CsPSr (R-3m, #166)
functional: DFT-LDA
remark: doubtful: it includes the strain energy of another functional's geometry
formation energy: -0.5 eV/atom

AlGaP2 (P3m1, #156), strained +3.6% in shear between [1-100] and [0001]
functional: r2SCAN meta-GGA
mean nearest-neighbour (NN) spacing: 2.356 Å
smallest first-neighbour distance of phosphorus: 2.351 Å
distance from P to its farthest first-shell neighbor: 2.378 Å

Ba2LaNbO6 (I4/m, #87), ε_[100] = -0.8%, uniaxial
functional: MGGAC
calculated bandgap: 3.8 eV

Al3GaN5Y (Imm2, #44), (100)-plane biaxial strain: +1.5%, cell clamped out of plane
functional: DFT (PBEsol)
lowest Γ-point phonon frequency excluding acoustic modes (imaginary reported as negative): 87.65 cm⁻¹
direction-averaged optical dielectric constant: 5.761
polarization-averaged long-wavelength refractive index: 2.400

Ga7PSb6 (I-4m2)
functional: r2SCAN meta-GGA
lowest Γ-point phonon frequency excluding acoustic modes (imaginary reported as negative): 39.41 cm⁻¹

NbZn2Mg (P4/mmm)
functional: HSE06 hybrid DFT
calculated bandgap: 0.0 eV

zinc monoselenide, strained +3.6% in shear between [110] and [001]
functional: HSEsol
calculated bandgap: 2.2 eV
measured: unstrained ZnSe (zincblende, F-43m): band gap 2.7 eV (298 K)

Mo2NbSb (P4_2/mmc, #131)
functional: DFT-LDA
V/N: 16 Å³/atom